First-principles data

* tetragonal ThAu2Si2 (I4/mmm): r²SCAN mean Bader charge (Th) 1.91 e, mean Bader charge (Au) -0.96 e, mean Bader charge (Si) 0.01 e
* monoclinic Sr6Ag2Au (P21/c): r²SCAN mean Bader charge (Sr) 1.03 e, mean Bader charge (Ag) -2.08 e, mean Bader charge (Au) -2.04 e
* monoclinic K3Er2YS6 (C2/m): r2SCAN+rVV10 mean Bader charge (K) 0.80 e, mean Bader charge (Er) 1.98 e, mean Bader charge (Y) 2.04 e, mean Bader charge (S) -1.40 e
* orthorhombic Mg14ZnAlO16 (Pmmm): r²SCAN mean Bader charge (Mg) 1.74 e, mean Bader charge (Zn) 0.81 e, mean Bader charge (Al) 2.56 e, mean Bader charge (O) -1.74 e
* rhombohedral Rb2Ni3InF12 (R-3m): r2SCAN+U mean Bader charge (Rb) 0.94 e, mean Bader charge (Ni) 1.60 e, mean Bader charge (In) 2.19 e, mean Bader charge (F) -0.74 e
* orthorhombic CaPdPtGa5 (Imm2): r²SCAN mean Bader charge (Ca) 1.44 e, mean Bader charge (Pd) -1.05 e, mean Bader charge (Pt) -1.47 e, mean Bader charge (Ga) 0.22 e
* NbNiAs (Pnma): r²SCAN mean Bader charge (Nb) 1.10 e, mean Bader charge (Ni) -0.20 e, mean Bader charge (As) -0.90 e
* monoclinic KAcSnS4 (P21/m): r2SCAN+rVV10 mean Bader charge (K) 0.85 e, mean Bader charge (Ac) 2.10 e, mean Bader charge (Sn) 1.52 e, mean Bader charge (S) -1.12 e
* hexagonal Lu2Ni17 (P63/mmc): r²SCAN mean Bader charge (Lu) 1.72 e, mean Bader charge (Ni) -0.20 e
* monoclinic Mg2AgAu2 (C2/m): r²SCAN mean Bader charge (Mg) 1.59 e, mean Bader charge (Ag) -0.56 e, mean Bader charge (Au) -1.31 e
* monoclinic YAgZn11 (C2/m): r²SCAN mean Bader charge (Y) 1.63 e, mean Bader charge (Ag) -0.58 e, mean Bader charge (Zn) -0.10 e
* triclinic C12H16Br2O2 (P-1): r2SCAN+rVV10 mean Bader charge (C) 0.17 e, mean Bader charge (H) 0.04 e, mean Bader charge (O) -1.18 e, mean Bader charge (Br) -0.15 e
* cubic Li4CeCu3F12 (Im-3): r2SCAN+U mean Bader charge (Li) 0.91 e, mean Bader charge (Ce) 2.36 e, mean Bader charge (Cu) 1.21 e, mean Bader charge (F) -0.80 e
* monoclinic Sr2Co(OH)6 (P21/c): r2SCAN+U mean Bader charge (Sr) 1.66 e, mean Bader charge (Co) 1.38 e, mean Bader charge (O) -1.33 e, mean Bader charge (H) 0.55 e
* Sr2RhCu (R3m): r2SCAN+rVV10 mean Bader charge (Sr) 0.95 e, mean Bader charge (Rh) -1.34 e, mean Bader charge (Cu) -0.55 e
* hexagonal Y3Pd5Ag (P63/mcm): r²SCAN mean Bader charge (Y) 1.75 e, mean Bader charge (Pd) -0.99 e, mean Bader charge (Ag) -0.30 e
* tetragonal La2Ir4Ge3P (P-4m2): r²SCAN mean Bader charge (La) 1.64 e, mean Bader charge (Ir) -0.96 e, mean Bader charge (Ge) 0.28 e, mean Bader charge (P) -0.27 e
* tetragonal V5Ga4 (I4/mmm): r²SCAN mean Bader charge (V) 0.47 e, mean Bader charge (Ga) -0.59 e
* hexagonal Tm8CoIn3 (P63mc): r²SCAN mean Bader charge (Tm) 1.17 e, mean Bader charge (Co) -2.78 e, mean Bader charge (In) -2.20 e
* CaLaY2Bi4 (P2/m): r2SCAN+rVV10 mean Bader charge (Ca) 1.40 e, mean Bader charge (La) 1.55 e, mean Bader charge (Y) 1.69 e, mean Bader charge (Bi) -1.58 e
* tetragonal La2YSnC (P4/mmm): r²SCAN mean Bader charge (La) 1.35 e, mean Bader charge (Y) 1.55 e, mean Bader charge (Sn) -2.09 e, mean Bader charge (C) -2.16 e
* monoclinic Cu5CrCl12 (C2/m): r2SCAN+U+rVV10 mean Bader charge (Cu) 0.95 e, mean Bader charge (Cr) 1.66 e, mean Bader charge (Cl) -0.53 e
* monoclinic BaFe(AsO4)2 (C2): r2SCAN+U mean Bader charge (Ba) 1.70 e, mean Bader charge (Fe) 2.01 e, mean Bader charge (As) 2.78 e, mean Bader charge (O) -1.16 e
* orthorhombic BaSrAuGe3 (Fmmm): r²SCAN mean Bader charge (Ba) 1.29 e, mean Bader charge (Sr) 1.41 e, mean Bader charge (Au) -0.95 e, mean Bader charge (Ge) -0.59 e